Calculated properties

K2ZnTe2 in C2/c, neutral missing Zn atom (VZn), 30-atom cell, from the pure elements | r²SCAN | defect formation energy: 2.78 eV
Y5Zn2Bi in I4/mcm | HSE | density of states within about 0.4 eV of the Fermi energy: 0.617 states/eV per atom
MgSc3Ni2 in P4/mmm | GGA-PBEsol | volume per atom: 17.8 Å³ per atom
Rb2LiTiCl6 in P-3m1, neutral Rb interstitial, 30-atom cell | DFT-LDA | calculated largest energy gap near the Fermi level: 2.905 eV | calculated energy of the lowest unoccupied state relative to the highest occupied state: 0.000 eV
Y3ZrRh4 in P4/mmm, neutral Y vacancy (14-fold site), 32-atom cell | HISS | density of states within about 0.4 eV of the Fermi energy: 0.388 states/eV per atom
Fe3GaAl in R-3m, Cd incorporated on the Al sublattice (CdAl), 25% Cd | GGA-PBEsol | density of states within about 0.4 eV of the Fermi energy: 0.826 states/eV per atom | near-E_F spin polarization: -26.37 % | M_tot per cell: 22.06 μB | largest atomic spin magnetic moment: 1.988 μB
Rb2ThAg2Se4 in C2/m | r²SCAN | lattice parameter a: 15.72 Å | cell length b: 4.341 Å | lattice constant c: 8.225 Å | conventional-cell β: 109.8 deg
ordered BaIn2.5Ga1.5 in C222, Al incorporated on the In sublattice (AlIn) (site 2 of 4), 1 in 15 | PET-MAD-S 1.6 (machine-learned potential) | energy of substitution: 0.40 eV
Mg2NH in Fd-3m | mBJ | m_e*: 0.52 m_e
MgPd3Cu2 in P-3m1 | r2SCAN-L | density of states within about 0.2 eV of the Fermi energy: 0.209 states/eV per atom
Sn4GeS4Se6 in P1, Ga incorporated on the Sn sublattice (GaSn) (site 4 of 4), 1 in 8 | r2SCAN+D3(BJ) (remark: doubtful) | calculated largest energy gap near the Fermi level: 0.617 eV
Sc10Sb3Te3 in P-62m, Lu incorporated on the Sc sublattice (LuSc) (next to 3 Sb, 2 Sc and 3 Te), 1 in 20 | GGA-PBEsol | density of states within about 0.4 eV of the Fermi energy: 0.784 states/eV per atom